| formula | symmetry | method | result | experimental value |
|---|---|---|---|---|
| Mo5CoB4 | P4/m | PBE | highest magnetic moment on any atom 0.49 Bohr magnetons; magnetisation μ_0M 0.00 T; absolute value of the spin polarization at E_F 0.0 %; energy of the lowest non-ferromagnetic order relative to the ferromagnetic state -6 meV per magnetic atom | - |
| RbUBe4P4 | P4/mmm | r²SCAN | highest magnetic moment on any atom 2.52 Bohr magnetons; magnetisation μ_0M 0.00 T; energy of the lowest non-ferromagnetic order relative to the ferromagnetic state -28 meV per magnetic atom | - |
| U3AsN4 | P4/mmm | r²SCAN | highest magnetic moment on any atom 1.02 Bohr magnetons; magnetisation μ_0M 0.28 T; absolute value of the spin polarization at E_F 100 %; energy of the lowest non-ferromagnetic order relative to the ferromagnetic state 13 meV per magnetic atom | - |
| CrTi2O6 | P42/mnm | r²SCAN+U | highest magnetic moment on any atom 1.75 Bohr magnetons; magnetisation μ_0M 0.26 T; energy of the lowest non-ferromagnetic order relative to the ferromagnetic state 2.4 meV per magnetic atom | - |
| Cr2O3 (chromic oxide) | C2/m | r²SCAN+U | highest magnetic moment on any atom 2.32 Bohr magnetons; magnetisation μ_0M 0.00 T; energy of the lowest non-ferromagnetic order relative to the ferromagnetic state -46 meV per magnetic atom | Cr2O3 (corundum, R-3c): ordered moment = 2.8 μB (for Cr, neutron diffraction) |
| Cs3Gd2O5 | Pm | r²SCAN | highest magnetic moment on any atom 6.87 Bohr magnetons; magnetisation μ_0M 0.00 T; energy of the lowest non-ferromagnetic order relative to the ferromagnetic state -4 meV per magnetic atom | - |
| BaMnSi2O6 | C2/c | r²SCAN+U | highest magnetic moment on any atom 4.25 Bohr magnetons; magnetisation μ_0M 0.00 T; energy of the lowest non-ferromagnetic order relative to the ferromagnetic state -2 meV per magnetic atom | - |
| Mn6PtSn6 | Amm2 | r²SCAN+rVV10 | highest magnetic moment on any atom 3.86 Bohr magnetons; magnetisation μ_0M 0.34 T; absolute value of the spin polarization at E_F 12 %; energy of the lowest non-ferromagnetic order relative to the ferromagnetic state -15 meV per magnetic atom | - |